Crystal  Space group  System  Theory  Remark  Electron effective mass [electron masses]
ordered Mo0.75W0.25Te2  Imm2, no. 44  under uniaxial strain of -0.8% in the [100] direction  rev-vdW-DF2  doubtful  0.47
CsNa2Bi  Fm-3m, no. 225  -  PBEsol+D3  doubtful: the gap is so narrow that the bands may be inverted  0.03
ordered MgPbS1.5Se0.5  Cmm2, no. 35  -  GAM  -  0.52
PbZn3Se3Te  Imm2, no. 44  lattice parameters set to CdZn3Se3Te values  r2SCAN  doubtful: the gap is so narrow that the bands may be inverted  0.39
SbNO  I2_12_12_1, no. 24  under uniaxial strain of -3% in the [001] direction  HSE06  -  0.45
CI3F3Sn  C2/m, no. 12  -  r2SCAN+D3(BJ)  -  1.18
MgMnMo2O8  P2, no. 3  -0.5% isotropic strain within the (010) plane  PBEsol  doubtful  1.81
Zn2NiO3  P-3m1  -  r2SCAN  -  0.25
CuNCO  Cm, no. 8  -  LDA  -  1.55
C6Al2Cl10N2S4  P-1, no. 2  under uniaxial strain of -1% in the [001] direction  r2SCAN+D4  doubtful  2.11
CsIBr  Cm, no. 8  -  PBEsol  doubtful  0.48
C6H11AuCl2S3  P2_12_12_1, no. 19  -  r2SCAN+D3(BJ)  doubtful: the cell isn't fully relaxed  2.26
C3H3N7S3  P-1, no. 2  P = 1.5 GPa  rVV10  doubtful  0.99
Lu8O8H7F  R3m  at 20 GPa  HSE06  -  0.81
Al2Ga3N3As2  C2, no. 5  -  HLE17  -  0.14
KHSO3  P-1, no. 2  lattice parameters set to KHSeO3 values  PBEsol  -  1.43
BaSr3O3  Imm2, no. 44  (001) in-plane biaxial strain of +1%, no out-of-plane cell relaxation  PBEsol  doubtful: the gap is so narrow that the bands may be inverted  0.23
C4H10NO5Re  Pca2_1, no. 29  P = 1.5 GPa  HSE06+D3  doubtful  8.79
LaCuO2  P6_3/mmc, no. 194  -  r2SCAN  -  0.86
In2AlPAs2  Pm, no. 6  -  r2SCAN+rVV10  -  0.07
MgZnHg4S6  Cm, no. 8  -  PBEsol  -  0.05
Ca4Bi2O  I4/mmm, no. 139  -  AM05  -  0.19
NaHgSe  C2/m  +2% uniaxial strain along [001], other dimensions held  r2SCAN  -  0.37
H5NCl2  Imm2, no. 44  shear strain of +3.6% between the [010] and [001] directions  HSE06+D3  -  0.46
BaSiF6  R-3  -  optPBE-vdW  -  0.54
K2CaCl4  I4/mmm, no. 139  -  PBEsol  -  0.46
Cd2Zr3O8  C2/m, no. 12  -  r2SCAN  -  0.49
AgCuAl2S4  I-42m  +0.5% biaxial strain in the (001) plane  MS1  -  0.25
Pt3PdS8  R-3m, no. 166  -  BEEF-vdW  -  0.44
InGaSSe  Pmn21  +1% biaxial strain in the (001) plane  PBEsol  doubtful: it relaxed to a cell whose proportions differ from the given one's by over 8%  0.22
ordered Ta1.5Nb0.5O3  P-1, no. 2  under uniaxial strain of -2.4% in the [100] direction  r2SCAN  doubtful  2.17
Ga2Al4P3Sb3  P-4m2, no. 115  -3.6% isotropic strain within the (001) plane  HSE12s  -  0.27